crystal	space group	system	theory	remark	result	lab value
BeV2O4	P21/c	(010) surface	r²SCAN+U	-	surface energy σ 1.8 J/m^2	-
PtBa2O3	Immm	-	HSE	-	computed band gap 1.7 eV	-
Hf3S4	P6_3/mmc	-	r²SCAN	-	V/N 19 Å³/atom	-
TiGeF6 (10-11)	R3	-	r²SCAN	perhaps lowered by a distortion	surface energy σ 0.2 J/m^2	-
Bi6Y7Pb2CaTe24	R3m	-	r²SCAN+rVV10	-	crystal density 6.46 g/cm3; atomisation energy per atom 3.75 eV per atom; density of states at the Fermi level 0.451 per eV per atom	-
PbCu4Ti2	Cmcm	-	r²SCAN	-	net magnetic moment μ 0.0 μB/atom	-
YCo4Ga	Cccm	-	r²SCAN	-	crystal density 7.52 g/cm3; atomisation energy per atom 4.52 eV per atom; density of states at the Fermi level 0.797 per eV per atom	-
WBSe3	R3m	-	HSEsol	-	V/N 19 Å³/atom	-
Al3MnSc2 (11-23)	R-3m	-	r²SCAN	-	surface energy σ 1.5 J/m^2	-
Hg2AgBS4	I-42m	-	an optimally tuned hybrid (PBE-based, with a spin-orbit correction)	-	computed optimally tuned hybrid-functional separation between the lowest direct gap and the fundamental gap 0.39 eV	-
lutetium oxyselenide	P-3m1	-	r²SCAN+rVV10	-	K0 132 GPa	-
calcium bromide	Pa-3	-	r²SCAN+rVV10	-	ΔHf -2.3 eV per atom	CaBr2 (Pnnm): formation enthalpy -161.3 kcal/mol
Sn2RuSc3Ca2	P4/mmm	-	r²SCAN	the magnetic order is undecided	net magnetic moment μ 0.0 μB/atom	-
Sn3Pt11Rh14	C2/m	-	r²SCAN	-	ΔHf -0.1 eV per atom	-
strontium oxide	P6_3/mmc	-	r²SCAN	-	K0 90 GPa	SrO (Fm-3m): bulk modulus 87.3 GPa (298 K, adiabatic)
Mg20Sb13	P-1	-	r²SCAN+rVV10	-	ΔHf -0.4 eV per atom	-
Mo5Al13	C2/m	-	r²SCAN	-	V/N 15 Å³/atom	-
Ta4Cu3O12 (001)	C2/m	-	r²SCAN	-	electron work function 5.4 eV	-
alpha-silicon nitride	-	-	r²SCAN	-	K0 240 GPa	bulk modulus 248 GPa (α, polycrystal)
TiB2O5	P2_1/c	-	HSE	-	computed minimum direct band gap 3.82 eV	-
Ni5Pa	P6/mmm	-	r²SCAN	the magnetic order is undecided	net magnetic moment μ 0.1 μB/atom	-
Sc2TeSe2	Fddd	-	HSE	-	computed band gap 0.7 eV	-
Al15Sn8O28(PO4)	P1	(010) surface	r²SCAN	-	surface energy σ 0.7 J/m^2	-
MoW	Cmme	-	GGA-PBEsol	-	V/N 16 Å³/atom	-
ZnFe3	P4_2/mcm	-	r²SCAN	-	Wulff-averaged surface energy 1.96 J/m^2; Wulff shape flatness 1; crystal elongation from the Wulff construction 1.11; sphericity (Wulff construction) 0.95; 5 nm particle formation energy 0.197 eV per atom	-
Nb4S9	R3m	-	r²SCAN+D4	-	crystal density 3.68 g/cm3; energy relative to competing phases 108 meV per atom; density of states at the Fermi level 0.60 per eV per atom	-
Cd2Rh5SiB2	Pmmm	-	r²SCAN	-	shear elastic modulus 68 GPa; Young's modulus E 181 GPa	-
Pt2LaBaSi6	Amm2	-	r²SCAN	-	K0 111 GPa	-
roquesite (copper indium sulfide)	-	(101) facet	r²SCAN	-	surface energy σ 0.5 J/m^2	-
Sr5O9As2	P2_1	-	HSEsol	-	ΔHf -2.5 eV per atom	-
Mg2Cd3SiO12P2	I4_1/acd	-	r²SCAN+rVV10	-	crystal density 5.20 g/cm3; energy relative to competing phases -14 meV per atom; atomisation energy per atom 5.15 eV per atom	-
Pb2Fe4W	Ibam	-	r²SCAN	-	V/N 18 Å³/atom	-